First-principles data

Compound, Space group, System, measured, Functional, Remark, Result
La5Ag4Sn, P4/mmm, -, -, hybrid DFT (HSE06), doubtful: it includes the strain energy of another functional's geometry, heat of formation -0.39 eV per atom
ZrTiGeSi₃, C2, +3.6% [001] uniaxial strain, -, DFT (r2SCAN), -, calculated Eg 0.00 eV
Tl₄MnSnF₁₂, R3̄m, -0.5% (0001) biaxial strain, -, DFT (r2SCAN), -, net spin moment 0.17 Bohr magnetons per atom
MnPd₂PtNi₄, P4/mmm, -, -, OFR2, -, electronic density of states near the Fermi level (within about 0.2 eV) 1.231 states/eV per atom; spin polarisation in the vicinity of the Fermi level -54.12 %; highest spin moment of any atom 3.693 μ_B
TiB₁₂, Fm3̄m, in the HfB₁₂ lattice, -, DFT (r2SCAN), -, bulk modulus 221 GPa
NpNi₂Si₂, I4/mmm, -, -, DFT-PBEsol, -, heat of formation -0.52 eV per atom
SrPdBr6, R-3, +1% uniaxial strain along [1-100], -, DFT-PBEsol, -, E_strain 0.107 meV atom⁻¹; stress along the uniaxial loading direction (positive for tension) 0.148 GPa
ZnMg₃S₄, P4̄3m, -, -, MACE-MPA-0 (machine-learned potential), -, bulk modulus 16 GPa
Cs2FeSe2O6, R-3m, -, -, OFR2, doubtful, hole conductivity effective mass (directional harmonic mean) 8.479 m_0
Ca₂BiTaO₆, Fm3̄m, -, -, DFT (r2SCAN), -, volume 15.1 Å3/atom
α-cristobalite silica, P4₁2₁2, +2.25% shear deformation between [001] and [100], unstrained SiO2 (phase not stated): band gap 9.0 eV (300 K), sX-LDA, -, calculated Eg 7.07 eV
LiNbO2, P63/mmc, "+3% uniaxial strain along [1-100], other dimensions held", -, hybrid DFT (HSE06), -, average nearest-neighbor distance 2.116 angstrom; minimum first-shell coordination distance d_min of Nb 2.126 angstrom; longest Nb bond length in the first coordination shell 2.154 angstrom
MgLi₅, P6̄2m, -, -, hybrid DFT (HSE06), doubtful: it includes the strain energy of another functional's geometry, heat of formation -0.03 eV per atom
2H-gold, -, -, -, DFT-PBEsol, -, electronic density of states near the Fermi level (within about 0.2 eV) 0.297 states/eV per atom; ⟨vF⟩ 12.91 10⁵ m/s
PdNiIn₄, P4/mmm, in the PdAuIn₄ lattice, -, HSE12s+SOC, -, electronic density of states near the Fermi level (within about 0.2 eV) 0.349 states/eV per atom
tetragonal perovskite SZO, -, -, -, TPSSh, -, calculated minimum direct band gap 4.762 eV